Formula; Symmetry; Case; Functional; Calculated direct band gap [eV]
In5Ga3As8; R3m; on the lattice of In5Ga3P8; DFT-HSE06; 0.977